formula; symmetry; system; functional; remark; result
HfMn3Fe3SiGe5; P2, monoclinic; -0.8% equibiaxial strain in (100); DFT (PBEsol); -; "density of states within about 0.4 eV of the Fermi level 0.693 states/eV per atom; spin polarisation near the Fermi level -25.90 %; largest spin moment on one atom 1.744 μB; energy relative to the unstrained cell 2.009 meV/atom; mean in-plane stress, positive in tension -3.204 GPa"
W3ReSe8; P-6m2, hexagonal; +1.6% strain applied along the [11-20] axis; DFT (LDA); -; "density of states within about 0.4 eV of the Fermi level 0.256 states/eV per atom; largest spin moment on one atom 0.000 μB"
VRu2TaO8; Cmm2; on the lattice of VNb2TaO8; LAK; -; "density of states within about 0.4 eV of the Fermi level 0.373 states/eV per atom; spin polarisation near the Fermi level -22.54 %; largest spin moment on one atom 1.199 μB"
La2BiSb3; Aem2, orthorhombic; -; DFT (PBEsol); doubtful; density of states within about 0.4 eV of the Fermi level 0.429 states/eV per atom
hexagonal Laves phase TaCr2; -; at p = 20 GPa; vdW-DF-cx; -; density of states within about 0.4 eV of the Fermi level 0.900 states/eV per atom
Co10B4CTe; I422, tetragonal; -1% equibiaxial strain in (001); DFT (PBE); -; "density of states within about 0.4 eV of the Fermi level 0.953 states/eV per atom; spin polarisation near the Fermi level -22.32 %; largest spin moment on one atom 0.412 μB; energy relative to the unstrained cell 2.263 meV/atom; mean in-plane stress, positive in tension -3.700 GPa"
Mn; P4132; -; DFT (r2SCAN); -; density of states within about 0.4 eV of the Fermi level 1.404 states/eV per atom
V2TaMoP4; P-6m2; -1% biaxial strain in the (0001) plane; revPBE; -; density of states within about 0.4 eV of the Fermi level 0.399 states/eV per atom
TaNbC; P3m1, trigonal; -3% strain applied along the [0001] axis; PW91; -; density of states within about 0.4 eV of the Fermi level 0.415 states/eV per atom
monoclinic Cu6Sn5; -; -; DFT (r2SCAN); -; density of states within about 0.4 eV of the Fermi level 0.312 states/eV per atom
Cr4GaSe8; F-43m; -; DFT (PBEsol); doubtful; "density of states within about 0.4 eV of the Fermi level 0.406 states/eV per atom; spin polarisation near the Fermi level -35.23 %"
Al3B5As8; Pm, monoclinic; -; DFT (r2SCAN); -; density of states within about 0.4 eV of the Fermi level 0.188 states/eV per atom
C14 ZrMn2; P63/mmc, hexagonal; +1.5% strain applied along the [11-20] axis; DFT (PBEsol); -; "density of states within about 0.4 eV of the Fermi level 1.293 states/eV per atom; spin polarisation near the Fermi level 11.78 %; largest spin moment on one atom 0.810 μB; energy relative to the unstrained cell 0.960 meV/atom; uniaxial stress, positive in tension 1.400 GPa"
Mn2Fe5PtB4; Pm, monoclinic; -; DFT (LDA); -; "density of states within about 0.4 eV of the Fermi level 1.022 states/eV per atom; spin polarisation near the Fermi level 3.87 %; largest spin moment on one atom 1.515 μB"
Ag5CuSn6; P-3m1, trigonal; -1.5% equibiaxial strain in (0001); PBE+D3(BJ); -; "density of states within about 0.4 eV of the Fermi level 0.352 states/eV per atom; mean in-plane stress, positive in tension -2.131 GPa"
ordered Ta5Ge1.5Si1.5; Fmm2, orthorhombic; uniaxial strain ∥ [100]: +2%, transverse dimensions constant; DFT (PBE); -; "density of states within about 0.4 eV of the Fermi level 0.391 states/eV per atom; energy relative to the unstrained cell 6.609 meV/atom; uniaxial stress, positive in tension 6.725 GPa"